Simulation summary

## a shorted capacitor of wurtzite Al0.67Sc0.33N (0001) between Mo(110) electrodes, 8 cation planes thick, ordered alloy with zigzag chains of the rarer cation, bcc Mo strained to fit the film, abrupt single-domain model, with 1 N added for each outermost cation at its top interface, polarized toward the top interface
LDA on r2SCAN+rVV10 geometries results
remark: not checked against measurements; includes any change in the interface's reconstruction
ΔE vs. the stoichiometric interface (ref. N2, 0 K, uncorrected): -2.14 eV per N added

## shorted FeCAP made of (111)-oriented Pca21 Hf0.5Zr0.5O2 and Ru(0001) electrodes, 6 cation planes thick, ordered alloy, hcp Ru strained to fit the film, abrupt single-domain model, polarization counted from cubic fluorite, with 1/2 N added for each outermost cation at its top interface, polarized away from the top interface
LDA on r2SCAN+rVV10 geometries results
remark: not checked against measurements; includes any change in the interface's reconstruction
ΔE vs. the stoichiometric interface (ref. N2, 0 K, uncorrected): -0.77 eV per N added